Na3LiWO5 in P-1
functional: r2SCAN meta-GGA
heat of formation: -2.2 eV per atom

hexagonal Bi3 Pd5 in P6_3/mcm, hexagonal
functional: DFT (PBE)
heat of formation: -0.2 eV per atom

tetragonal Cd1 Ge1 O4 Rb2 in I-4, tetragonal, wavelength: 1064
functional: crystal optics for second-harmonic generation (r2SCAN's bands, shifted to HSE06's gap)
Poynting-vector walk-off ρ (optimal PM direction, λ = 1064 nm): 0.8 degrees
refractive-index anisotropy at 1064 nm: 0.035
shortest phase-matching SHG output wavelength: 500 nm

Pt5Al3 in Pbam
functional: r2SCAN meta-GGA
current spin polarization (I_maj − I_min)/(I_maj + I_min): 0.0 %
minimum directional plasma frequency: 3.13 eV
highest Drude plasma frequency along any direction: 4.36 eV
resistivity × mean free path (ρλ): 20.5 10⁻¹⁶ Ω m²
resistivity–mean free path product along the most favorable axis: 16.2 10⁻¹⁶ Ω m²
ρ0λ along the worst transport axis: 26.0 10⁻¹⁶ Ω m²

tetragonal Ca1 In1 N1 Sr1 in P4/nmm, tetragonal
functional: r2SCAN+rVV10
crystallographic density Dx: 4.60 g cm⁻³
energy above the convex hull of competing phases: 203 meV atom⁻¹
cohesive energy of the solid: 3.50 eV per atom
DOS at the Fermi level: 0.35 per eV per atom

triclinic Br11 Ge4 Li3 in P-1, triclinic
functional: r2SCAN+D4
net spin moment: 0.0 μB/atom

tetragonal Bi2 Pb1 Pd2 in I4/mmm, tetragonal
functional: r2SCAN meta-GGA
rms Fermi velocity: 8.41 10⁵ m/s

monoclinic Al1 Li1 O6 Si2 in C2/c, monoclinic
functional: r2SCAN meta-GGA
heat of formation: -3.0 eV per atom
experiment: formation enthalpy = -730.1 kcal/mol (α spodumene, 298 K)

tetragonal Cu1 K1 Te2 in P4/mbm, tetragonal
functional: r2SCAN+rVV10
net spin moment: 0.0 μB/atom

NaBaAlH6 in F-43m
functional: r2SCAN meta-GGA
static dielectric constant ε0: 14

rhombohedral Ca1 Hf1 O6 Sr3 in R-3c, rhombohedral
functional: r2SCAN meta-GGA
crystallographic density Dx: 5.75 g cm⁻³
energy above the convex hull of competing phases: 43 meV atom⁻¹
cohesive energy of the solid: 6.09 eV per atom

monoclinic Al1 I3 Li2 Te1 in Cm, monoclinic
functional: r2SCAN+rVV10, for one domain at 0 K
magnitude of d33 along [001]: 1.2 pC/N

monoclinic Cu5 Ga1 Zn4 in C2/m, monoclinic
functional: r2SCAN meta-GGA
heat of formation: -0.1 eV per atom

orthorhombic N1 Si1 Zr3 in Cmcm, orthorhombic
functional: r2SCAN meta-GGA
heat of formation: -1.3 eV per atom

tetragonal Rb2 Sn1 Te5 in I4/mcm, tetragonal
functional: r2SCAN+rVV10
conduction-band effective mass: 0.45 mₑ

cubic CsSnBr3 in Pm-3m, cubic
functional: r2SCAN with spin-orbit coupling
electronic band gap Eg at the r²SCAN+SOC level: 0.12 eV

tetragonal Br1 Ca2 F2 in I4/mmm, tetragonal
functional: optB86b-vdW
net spin moment: 0.0 μB/atom

rhombohedral Cu3 Rh1 Sc1 Zn1 in R3m, rhombohedral
functional: r2SCAN meta-GGA
heat of formation: -0.3 eV per atom

tetragonal Be1 Si2 Tc2 in I4/mmm, tetragonal
functional: r2SCAN meta-GGA
crystallographic density Dx: 7.08 g cm⁻³
energy above the convex hull of competing phases: 154 meV atom⁻¹
cohesive energy of the solid: 5.50 eV per atom
DOS at the Fermi level: 0.79 per eV per atom

trigonal Br6 Cs2 Po1 in P-3m1, trigonal
functional: r2SCAN+rVV10
theoretical smallest direct band-gap energy Eg,dir: 2.82 eV

tetragonal Cr1 Hg1 O4 in I4_1/amd, tetragonal
functional: the Bethe-Salpeter equation (on r2SCAN's bands)
lowest singlet exciton binding energy from the Bethe–Salpeter equation: 0.866 eV
energy separation from S1 to the first bright excitonic state: 52 meV
energy of the first non-dark singlet exciton relative to the lowest singlet: 52 meV
total oscillator strength per unit volume of the lowest-energy bright exciton: 1.06 per nm³
lowest bright exciton oscillator strength for optimally polarised light: 1.6 per nm³
ΔEST: 282.3 meV

orthorhombic Hf1 Ra1 S2 Se1 in Ima2, orthorhombic
functional: r2SCAN+rVV10
net spin moment: 0.0 μB/atom

cubic As1 Au1 Sr2 in Fm-3m, cubic
functional: r2SCAN meta-GGA
optical dielectric constant: 17.82
minimum optical phonon frequency at q = 0: 64 cm-1
highest zone-centre vibrational frequency including the LO shift: 159 cm-1

orthorhombic C1 N4 Th2 in Immm, orthorhombic
functional: r2SCAN meta-GGA
V/N: 20 Å3/atom

monoclinic Ca1 Na2 O4 in C2/m, monoclinic
functional: HSE06 hybrid DFT
theoretical electronic band gap: 4.4 eV

monoclinic Rb2 Si1 Te4 Zn1 in C2, monoclinic
functional: r2SCAN meta-GGA
V/N: 38 Å3/atom

orthorhombic perovskite PrInO3
functional: r2SCAN meta-GGA
crystallographic density Dx: 7.27 g cm⁻³
energy above the convex hull of competing phases: -32 meV atom⁻¹

La5MgPtCu in Amm2
functional: DFT (PBE)
crystallographic density Dx: 6.84 g cm⁻³
energy above the convex hull of competing phases: 53 meV atom⁻¹
cohesive energy of the solid: 4.31 eV per atom
DOS at the Fermi level: 1.26 per eV per atom

Ta3NbC4 in R-3m
functional: r2SCAN meta-GGA
net spin moment: 0.0 μB/atom

half-Heusler MgNiBi in F-43m
functional: r2SCAN meta-GGA
electrical resistivity of a square nanowire 8 nm wide at room temperature (r2SCAN): 20.8 μΩ cm

orthorhombic O3 Y2 in Pbcn, orthorhombic
functional: r2SCAN meta-GGA
heat of formation: -3.8 eV per atom
experiment: O3 Y2 (Ia-3): formation enthalpy = -1906.7 kJ/mol

cubic Cu1 Li2 Si1 in F-43m, cubic, wavelength: 532, thickness: 10
functional: DFT (PBEsol)
colour coordinate a*: 46
color coordinate b*: 33
chroma C*: 57
solar-weighted absorptance of a planar surface: 28 %
light transmittance τv of a layer of thickness 10 nm under daylight illumination: 88 %
spectral bandwidth of optical hyperbolicity: 0.00 eV